compound  system  functional  remark  ΔE_rxn (separated reactants → separated products) [eV]
Ge•(Si₂Ge) dangling bond near the relaxed Si₀.₇₅Ge₀.₂₅(001)/SiO₂ boundary  0.9 Å into the Si0.75Ge0.25 from interface 1, total charge 0, reaction: Ge• + H2 → Ge-H + H  HSE  one path at one site in one model; an end point may not be fully relaxed; this method missed its lab check  1.27